NH$_{3}$ on Rh(111) with 2.0 preadsorbed CH$_{2}$CHCH$_{2}$ per nm², surface cell area 1.01 nm² / rev-vdW-DF2 / minimum bond length from adsorbed-species nitrogen to surface rhodium 2.15 angstrom / internal N-H bond length of the adsorbate 1.02 angstrom